{"formula": "Mo4Re", "sg": "C2/m", "case": "+0.5% biaxial strain in the (001) plane", "xc": "DFT-PBEsol", "lattice constant a [Å]": 12.92, "lattice constant b [Å]": 4.431, "lattice constant c [Å]": 2.694, "density [g/cm³]": 12.40, "mean distance to the nearest neighbour [Å]": 2.688, "shortest distance from Mo to its first shell of neighbours [Å]": 2.679}
{"formula": "CuGaO₆Sn₂", "sg": "#25", "case": "on the lattice of CuInSn2O6", "xc": "HSE03", "computed band gap [eV]": 0.00}